Calculated properties

## near-interface O interstitial in the m-ZrO2(001)/a-SiO2 stack, 3.6 Å into the monoclinic ZrO2 from interface 1, bonded to 1 O + 3 Zr at charge +2, bonded to 3 Zr at charge -2
HISS results
remark: one site in one model; the defect moves or rebonds away from this site; its depth differs with its charge; the same calculation in HSE06 missed its lab check
defect level (+2/0) measured from the valence band edge of monoclinic ZrO2: 2.02 eV